Formula & Space group & Case & Functional & Average volume per atom [Å^3/atom] \\
\hline
LiYbSi & P-6m2 & - & DFT (PBEsol) & 19.9 \\
monoclinic Fe2YLaCSi2 & #8 & +1.2% uniaxial strain along [010] & SevenNet-0 (machine-learned potential) & 16.6 \\